DFT-HSE06 gives Li8N2Te [I41md] a calculated widest gap near the Fermi level of 3.411 eV and a calculated gap between filled and empty levels of 3.411 eV.
DFT-r2SCAN predicts that Li substituting for Ga (Li(Ga)) in tetragonal Ga₂S₂Te [I4₁md, no. 109] (1 in every 12 substituted) has a substitution energy of 0.49 eV.
DFT-PBEsol predicts that a (110)-oriented tetragonal Hf₅Co₄Zn surface [P4/mmm, no. 123] (thickness t = 4.4 Å) has a calculated band gap of 0.00 eV.
HSE03 gives trigonal Pd₂Se₃S [P3̄m1, no. 164] a density of states within about 0.4 eV of the Fermi level of 0.294 states/eV per atom.
PET-MAD-S 1.6 (machine-learned potential) predicts that orthorhombic SrCaIr₂In₈ [Pmm2, no. 25] has a volume of 23.7 Å³ per atom.
DFT-r2SCAN predicts that the (110) surface of Mg3BN3 [P4/mmm] (6.5 Å film) has an electron affinity of 2.98 eV.
DFT-PBEsol gives triclinic Cs₃Li₃Fe₃AsS₅ [P1, no. 1] (middle dopant–dopant configuration) (remark: doubtful: the moment doesn't fit the electron count, so bands are partly filled on this k-mesh) a net spin moment of the cell of 19.55 μB and a largest spin moment on one atom of 3.071 μB.
DFT-r2SCAN gives Sc10CoNi [P-1] a formation energy of -0.10 eV per atom.
DFT-r2SCAN gives a (110)-oriented tetragonal CoNi₅ surface [P4/mmm, no. 123] (thickness t = 3.5 Å) a work function of 4.93 eV.
DFT (LDA) predicts that Pb substituting for Bi (Pb(Bi)) in rhombohedral Cs₂InBiI₆ [R3̄, no. 148] (1 in every 4 substituted) (remark: doubtful: it includes the strain energy of another functional's geometry) has a substitution energy of -0.69 eV.
DFT-r2SCAN predicts that Mg2ZrAg2Ga2 [C2/m] has a density of states within about 0.4 eV of the Fermi level of 0.415 states/eV per atom.
DFT-PBEsol predicts that a (101̄0)-oriented hexagonal MgAl₂B₆ surface [P6/mmm, no. 191] (thickness t = 4.5 Å) has a density of states within about 0.2 eV of the Fermi level of 0.362 states/eV per atom.
PET-MAD-S 1.6 (machine-learned potential) gives Ga2Al10As3P5Sb4 [Cm] a bulk modulus of 65 GPa.
DFT-PBEsol gives trigonal Mg₂CdZnO₄ [P3m1, no. 156] (remark: without LO-TO splitting) a highest zone-center phonon of 605 cm⁻¹.
AM05 predicts that a neutral Si vacancy (next to 2 Ni and 1 Si) in Sr2NiSi3 [Pmm2] (24-atom cell, from the pure elements) (remark: doubtful: it includes the strain energy of another functional's geometry) has a formation energy of 2.36 eV.
DD-r²SCANH gives Nb substituting for Ge (Nb(Ge)) in tetragonal GeS₂ [I4̄2d, no. 122] (1 in every 10 substituted) a calculated gap between filled and empty levels of 2.284 eV, a net spin moment of the cell of 1 μB and a largest spin moment on one atom of 0.594 μB.
r²SCAN+D3(BJ) predicts that P substituting for N (P(N)) (next to 4 Hf and 2 Zr) in tetragonal Hf₂Zr₂NbN₅ [I4mm, no. 107] (1 in every 25 substituted) has a substitution energy of 3.53 eV.
PET-OMat-S (machine-learned potential) predicts that Bi substituting for Te (site 3 of 3) in Hg5SSeTe3 [Cm] (1 in 9) has a substitution energy of 1.06 eV.
MACE-MPA-0 (machine-learned potential) predicts that a (101̄0)-oriented hexagonal BaIrO₃ surface [P6₃mc, no. 186] (thickness t = 9.9 Å) has a surface energy of 0.54 J/m².
DFT-PBEsol predicts that a neutral Pd vacancy (V(Pd)) (site 3 of 4) in tetragonal HfPd₉Sn₂ [P4/mmm, no. 123] (24-atom simulation cell) has a density of states within about 0.4 eV of the Fermi level of 0.266 states/eV per atom.
DFT-r2SCAN predicts that orthorhombic GaB₄As₅ [Imm2, no. 44] (remark: doubtful) has an electron effective mass of 0.29 electron masses.
DFT-r2SCAN gives a neutral Ge-on-Cu antisite (Ge(Cu)) in tetragonal TaCuGe₂ [P4/nmm, no. 129] (32-atom simulation cell) a density of states within about 0.4 eV of the Fermi level of 0.323 states/eV per atom.
DFT-r2SCAN predicts that a (100)-oriented film of LaAg₂Zn₂ (approximately 8 Å thick, indexed in the unit cell of the ordered structure) has a density of states within about 0.2 eV of the Fermi level of 0.569 states/eV per atom.
DFT-PBEsol gives monoclinic ScCuSeS [Cm, no. 8] a static dielectric constant of 21.4.